First-principles data

DFT-PBEsol run on Pb2HgO2Cl2 (space group C2/m), (110) surface, 3.7 Å film finished: calculated smallest direct gap = 3.232 eV
SevenNet-l3i5 (machine-learned potential) run on NaSrRhF₆ (space group #149), neutral F vacancy, 27-atom host supercell, chemical potentials taken from the elemental phases finished: formation enthalpy = 3.99 eV
HSEsol run on VSn₂ (space group #181), (0001) surface, 9.7-Å-thick slab (remark: doubtful) finished: vacuum work function = 4.25 eV
DFT-PBEsol run on La3Au2As4 (space group C2/m), (010) surface, 8.4 Å film finished: calculated band gap = 0.00 eV
vdW-DF-cx run on Sn3PtS7Se (space group Cm), N substituting for S (site 4 of 5), 1 in 14 finished: net spin magnetic moment per cell = 1 Bohr magnetons, largest local magnetic moment (spin contribution) = 0.718 Bohr magnetons
PET-OMAD-S (machine-learned potential) run on SrRhGe₂Si (space group #107), neutral Sr vacancy, 45-atom host supercell, chemical potentials taken from the elemental phases finished: formation enthalpy = 3.65 eV
DFT-r2SCAN run on Ag₂SiSeTe₂ (space group #36), (010) surface, 3.7-Å-thick slab finished: calculated smallest direct gap = 1.938 eV
DFT-PBEsol run on Cs2LiPO4 (space group Cmc21) finished: calculated width of the largest electronic gap close to E_F = 4.699 eV, calculated energy of the lowest unoccupied state relative to the highest occupied state = 4.699 eV
PET-OMAD-S (machine-learned potential) run on ScTa₆Nb₂ (space group #71) finished: atomic volume = 18.0 Å³/atom
DFT (LDA) run on SrS₃ (space group #113), (100) surface, 6.7-Å-thick slab finished: calculated band gap = 1.41 eV
DFT-HSE06 run on Sr₂PdZn (space group #160), neutral Zn self-interstitial, 28-atom host supercell, chemical potentials taken from the elemental phases (remark: doubtful: it includes the strain energy of another functional's geometry) finished: formation enthalpy = 0.18 eV
DFT (LDA) run on antifluorite Li2S (space group Fm-3m) finished: calculated band gap = 3.15 eV